Computed values

## YLuSe2F2 in R-3m, +1.6% biaxial strain in the (0001) plane, other dimensions held
PBE results
hole effective mass mh* harmonically averaged over directions: 0.430 m₀
strain energy: 5.320 meV per atom
mean biaxial stress (tension positive): 2.455 GPa

## CaC2-type strontium acetylide
HSEsol results
calculated Eg: 2.86 eV

## IrCuAl3 in P3m1, trigonal, -3.6% biaxial strain in the (10-10) plane
PBE results
average volume per atom: 15.0 Å³/atom

## Zn2Cd3Sn3O8 in P4mm, tetragonal
r2SCAN+D3(BJ) results
remark: doubtful: it includes the strain energy of another functional's geometry
ΔEf: -1.11 eV atom⁻¹